{"compound": "Ti₄Ir₂Pt₃", "space_group": "C2/m, monoclinic", "method": "DFT-r2SCAN", "states at the Fermi level [per eV per atom]": 0.62}
{"compound": "RbMnPuO₆", "space_group": "P312, trigonal", "method": "r²SCAN+U", "sizes of spin moments (with spin-orbit coupling, Mn) [μB]": 2.58, "sizes of spin moments (with spin-orbit coupling, Pu) [μB]": 1.24, "net spin moment (with spin-orbit coupling) [μB per formula unit]": 3.95}
{"compound": "ZrNiAl₂", "space_group": "Cmcm, orthorhombic", "method": "DFT-r2SCAN", "volume [Å³ per atom]": 15.6}
{"compound": "Ca₂Ag₁₅In₂", "space_group": "R3̄m, rhombohedral", "method": "DFT-r2SCAN", "width of hyperbolic range [eV]": 0.00, "mean interband ε2 from 800 to 2500 nm": 52}
{"compound": "Hf2ZrNi", "space_group": "P4/mmm", "method": "DFT-r2SCAN", "unscreened plasma energy of free electrons [eV]": 4.03, "least unscreened plasma energy over polarisations [eV]": 3.83, "lowest plasmon [eV]": 9.38, "plasmonic quality −ε1/ε2 at 633 nm": 0.29, "sunlight absorbed by an opaque piece [%]": 36, "daylight through a 10 nm film [%]": 23}
{"compound": "Pd₂PoO₄", "space_group": "I4₁/a, tetragonal", "method": "r²SCAN shifted to the HSE06 gap with spin–orbit coupling", "refractive index at long wavelengths": 3.22, "electronic permittivity": 10.3, "refractive index at 589 nm": 3.61, "birefringence at long wavelengths": 0.020, "birefringence at 589 nm": 0.100, "onset of direct absorption at 1 per μm [eV]": 1.52}
{"compound": "Na₂Np₂O₇", "space_group": "P2₁/c, monoclinic", "method": "DFT-HSE06", "calculated band gap [eV]": 3.22}
{"compound": "CeAc₂N₃", "space_group": "Cmc2₁, orthorhombic", "method": "DFT-r2SCAN", "formation energy [eV per atom]": -1.38}